{"compound": "Zn7S6Se", "space_group": "No. 44", "method": "r²SCAN", "hole conductivity effective mass (directional harmonic mean) [m0]": 0.456}
{"compound": "Sc2InN3", "space_group": "P-3m1", "system": "at 1.5 GPa", "method": "MS2", "hole conductivity effective mass (directional harmonic mean) [m0]": 0.412}